First-principles data

* ZrTi5Ga2O2 (space group Amm2): HSE density of states within about 0.2 eV of the Fermi level 0.438 states/eV per atom
* KCo2S2 (space group I4/mmm): r²SCAN density of states within about 0.2 eV of the Fermi level 0.442 states/eV per atom, spin polarisation near the Fermi level -88.49 %, largest spin moment on one atom 2.223 μB
* MnSe4Ti (space group C2/m): PBEsol+SOC density of states within about 0.2 eV of the Fermi level 0.425 states/eV per atom, largest spin moment on one atom 2.931 μB, largest orbital moment on one atom, in size 0.045 μB
* Ni4Re (space group I4/m): HISS+SOC density of states within about 0.2 eV of the Fermi level 0.327 states/eV per atom
* Mo2Ta (space group Fd-3m), lattice fixed to that of TaCr2: GGA-PBEsol density of states within about 0.2 eV of the Fermi level 1.173 states/eV per atom, shear modulus (Hill average) 65.29 GPa, Young's modulus (Hill average) 188.2 GPa, elastic constant C11 594.0 GPa, elastic constant C12 499.8 GPa, elastic constant C44 81.29 GPa
* Cr7V (space group I4/mmm), under 4 GPa pressure: r²SCAN+rVV10 density of states within about 0.2 eV of the Fermi level 0.530 states/eV per atom
* B11 AgTi (space group P4/nmm), -0.8% axial strain in the [110] direction: GGA-PBEsol density of states within about 0.2 eV of the Fermi level 0.485 states/eV per atom, energy relative to the unstrained cell 0.224 meV/atom, uniaxial stress, positive in tension -0.561 GPa
* Pt3Se4Te2 (space group Cm), at 1.5 GPa: rev-vdW-DF2 density of states within about 0.2 eV of the Fermi level 0.346 states/eV per atom
* Cu2GeV (space group I4/mmm): SCAN density of states within about 0.2 eV of the Fermi level 0.807 states/eV per atom, mean Fermi velocity 3.642 10⁵ m/s
* Pt4Rh (space group I4/m): vdW-DF-cx density of states within about 0.2 eV of the Fermi level 1.904 states/eV per atom
* A15 SiV3: WC density of states within about 0.2 eV of the Fermi level 1.548 states/eV per atom
* Ir7Sn (space group Fm-3m): MVS density of states within about 0.2 eV of the Fermi level 0.647 states/eV per atom
* BaLi2Si (space group P63/mmc): r²SCAN density of states within about 0.2 eV of the Fermi level 0.192 states/eV per atom
* AlMg2Y3 (space group P-3m1): HSE density of states within about 0.2 eV of the Fermi level 0.621 states/eV per atom
* BiSc4Se3 (space group Pmmm): WC density of states within about 0.2 eV of the Fermi level 0.583 states/eV per atom
* AlBi2Se4 (space group R-3m): DFT-LDA density of states within about 0.2 eV of the Fermi level 0.328 states/eV per atom
* AsIn2Sn (space group P63/mmc): HSE density of states within about 0.2 eV of the Fermi level 0.347 states/eV per atom, shear modulus (Hill average) 25.28 GPa, Young's modulus (Hill average) 65.12 GPa, elastic constant C11 82.23 GPa, elastic constant C12 40.03 GPa, elastic constant C13 31.06 GPa
* Ca2Co3Ge2P2Pd (space group C2): r²SCAN density of states within about 0.2 eV of the Fermi level 0.422 states/eV per atom, spin polarisation near the Fermi level 16.71 %, largest spin moment on one atom 1.044 μB
* AgCu4Pd (space group F-43m): MS-B86bl density of states within about 0.2 eV of the Fermi level 0.409 states/eV per atom
* Co4Fe4MnNi (space group P4mm), under uniaxial strain of +3% in the [110] direction, other dimensions fixed: r²SCAN density of states within about 0.2 eV of the Fermi level 0.867 states/eV per atom, spin polarisation near the Fermi level -62.77 %, largest spin moment on one atom 3.225 μB
* HfVSi (space group P-62m): DFT-LDA density of states within about 0.2 eV of the Fermi level 1.168 states/eV per atom, spin polarisation near the Fermi level 29.29 %, largest spin moment on one atom 0.362 μB
* InTeTl (space group C2/m): DFT-LDA density of states within about 0.2 eV of the Fermi level 0.142 states/eV per atom
* In3SiY3 (space group Imm2), lattice fixed to that of La3In3Si: mBEEF (remark: doubtful: the average over energy may be far from the value at the Fermi level itself, and can even change the other way) density of states within about 0.2 eV of the Fermi level 0.717 states/eV per atom
* AsCu5Mn (space group P4/mmm), under 20 GPa pressure: DFT-LDA density of states within about 0.2 eV of the Fermi level 0.571 states/eV per atom, spin polarisation near the Fermi level -34.02 %, largest spin moment on one atom 3.214 μB
* Co2Ag2Cu3 (space group R3m): TM density of states within about 0.2 eV of the Fermi level 0.534 states/eV per atom, spin polarisation near the Fermi level -44.38 %, largest spin moment on one atom 1.802 μB
* Pt5Sc4Y (space group P4/mmm): vdW-DF2 (remark: doubtful) density of states within about 0.2 eV of the Fermi level 0.556 states/eV per atom
* TiTaNbMo6 (space group P312), +1.5% biaxial strain in the (0001) plane: GGA-PBEsol density of states within about 0.2 eV of the Fermi level 0.731 states/eV per atom, energy relative to the unstrained cell 5.428 meV/atom, mean in-plane stress, positive in tension 4.182 GPa
* Bi2HgSn (space group P4/mmm): DFT-LDA (remark: doubtful) density of states within about 0.2 eV of the Fermi level 0.510 states/eV per atom, mean Fermi velocity 8.275 10⁵ m/s
* Ir7Ni3 (space group C2/m), (001) plane strained biaxially by +1.5%: BEEF-vdW density of states within about 0.2 eV of the Fermi level 1.458 states/eV per atom, spin polarisation near the Fermi level 1.27 %, largest spin moment on one atom 0.470 μB
* FeNbTa4 (space group C2/m): AM05 density of states within about 0.2 eV of the Fermi level 0.775 states/eV per atom, spin polarisation near the Fermi level -0.17 %, largest spin moment on one atom 0.354 μB
* ScP (space group P-6m2): mTASK density of states within about 0.2 eV of the Fermi level 0.046 states/eV per atom
* Co4Ir2NiRh (space group P4/mmm): r²SCAN density of states within about 0.2 eV of the Fermi level 0.842 states/eV per atom, spin polarisation near the Fermi level -48.34 %, largest spin moment on one atom 2.166 μB